DFT results

- an O vacancy near the interface of Si2N2O on Si(001), 2.8 Å into the amorphous Si2N2O from interface 2, at a site bonded to 2 Si: TASK (remark: one site in one model; a metastable level in HSE06; the same calculation in HSE06 missed its lab check) trap energy ET − EV for the +2/+1 transition, referenced to the Si valence band 0.54 eV
- interstitial H near the interfaces of the HfO2/SiO2/Si(110) structure, 2.3 Å into the amorphous HfO2 from interface 3, the second interface of SiO2 with HfO2, bonded to 1 O at charge +1, bonded to 3 Hf at charge -1: TASK (remark: one site in one model; one charge is only metastable; its depth differs with its charge; the same calculation in HSE06 missed its lab check) trap energy ET − EV for the +1/0 transition, referenced to the Si valence band 2.73 eV